DFT results

Task: estimate the HSE06 result for the trigonal Ga3InP3Sb(11-20) surface (P3m1) (film thickness 6.0 Å).
Answer: electron affinity 4.26 eV